- Si2H6 adsorbed on hydroxylated monoclinic HfO2(-111), with 2.3 terminal OH, 2.3 bridging OH and 2.3 H2O per nm², coverage 0.76 per nm², intact: r2SCAN+rVV10 (remark: some Bader basins are ill defined) net Bader charge on the adsorbate 0.03 e
- the reaction TiI4* + Al* → TiI3* + AlI* on Al-terminated γ-TiAl(110): optB88-vdW//rev-vdW-DF2 (remark: this method puts whole depositions too far uphill; an adsorbed state has a lower form, perhaps behind a barrier) reaction energy (each species adsorbed separately) -2.07 eV
- an isolated pair of neutral Pd and Au atoms, lowest electronic state found, the interaction energy over the bare nuclei's repulsion: scalar-relativistic r2SCAN (remark: not checked against measurements) screening function (0.9 Å apart) 0.00771, screening function (1 Å apart) 0.00534, screening function (1.1 Å apart) 0.00374, screening function (1.2 Å apart) 0.00263, screening function (1.3 Å apart) 0.00184, screening function (1.4 Å apart) 0.00126
- rutile-structured TiO2 with Ta-for-Ti and N-for-O substitutions (1 and 1, respectively, per 8-f.u. supercell), lowest arrangement found, stress-free, space group Cm, the ideal rutile cell's axes a ≤ b: r2SCAN+rVV10 (remark: not checked against measurements) lattice constant a 4.615 Å, lattice constant b 4.615 Å, lattice constant c 2.978 Å, volume per formula unit 31.72 Å³, largest deviation of a cell angle from 90° 0.3 degrees